At the DD-PBE0 level, incorporated water (one molecule, as H2O or two hydroxyls) in InGaZnO4 glass cooled at 3 K ps⁻¹ (at a site beside a void where it rests at charge 0 as two hydroxyls, with O bonded to Ga at 1.91 Å, Zn at 2.01 Å, Zn at 2.09 Å, and O bonded to Ga at 2.01 Å, In at 2.26 Å, Fermi level at the conduction band minimum, against water vapour) (remark: a learned potential made the glass; not checked against measurements, and a related check on crystals missed; without dispersion; one site in one model) shows an E_f (q = 0) of -1.17 eV.
According to RPBE//rev-vdW-DF2, Co(iPr-amd) adsorbed on Co(0001) (iPr-amd: N,N'-diisopropylacetamidinate) (remark: the same calculation in rev-vdW-DF2 missed its lab check) has a formation energy relative to Co(s), CH4(g), NH3(g) and H2(g) of 9.87 eV.
According to optB88-vdW//rev-vdW-DF2, Mo(NH2)Cl5 adsorbed on Mo/N-terminated β-Mo2N(001) (remark: the same calculation in rev-vdW-DF2 missed its lab check) has a formation energy relative to Mo(s), HCl(g), NH3(g) and H2(g) of -6.61 eV.
According to HISS, O-site N in amorphous In-Ga mixed oxide ([In]:[Ga] = 2:1) (at an O site originally bonded to Ga at 1.87 Å, Ga at 1.89 Å, In at 2.41 Å, In at 2.47 Å, Fermi level at the conduction band minimum, against ½N2 and ½O2) (remark: a learned potential made the glass; not checked against measurements, and a related check on crystals missed; a single hole may be bound too weakly; one site in one model; a lower form of another sort isn't counted) has an E_f (q = 0) of 4.83 eV.